Calculated properties

DFT (r2SCAN) predicts that Co-site Sb (SbCo) in ε-Co3N (1 in 18) (remark: doubtful) has a substitution energy E_sub of 1.87 eV.